Calculated properties

* InLaNi5(10-12) surface in P6_3/mmc: r2SCAN E_surf 1.62 J/m2